Calculated properties

melt-quenched amorphous InGaZnO4 (quench rate 270 K/ps), O atom (neighbours Ga at 1.77 Å (which has 4 O), Ga at 1.86 Å (4 O), In at 2.10 Å (5 O); 3.3 Å from the defect) at an O vacancy (charge +2; the missing O was bonded to 1 In and 2 Ga; nearest metals Ga at 2.1 Å, In at 2.2 Å, Ga at 2.4 Å, Zn at 3.0 Å and Ga at 3.0 Å), broadening of 1 eV, energy axis shifted so the ZnO peak matches experiment
functional: r²SCAN with a full core hole
remark: not checked against measurements; a learned potential made the glass; includes a lasting rearrangement of the glass
O K-edge absorption cross section at the 1st of 2 peaks: 1.20 Mb
σ_peak (O K-edge, 2nd of 2 peaks): 0.90 Mb